According to r2SCAN+rVV10, a surface Ga atom (bonded to 3 As, and to C of the adsorbate; 0.1 Å below the adsorbate-free surface's top heavy atom) beside the adsorbed product of the step AlMe3 → AlMe2* + Me* on clean (110)-oriented GaAs surface (coverage 0.74 per nm²) (remark: the product may have lower forms) has a shortest Ga-As bond distance of 2.49 angstrom, a Ga-As bond length (max) of 2.58 angstrom and a surface–adsorbate Ga–C bond length of 1.97 angstrom.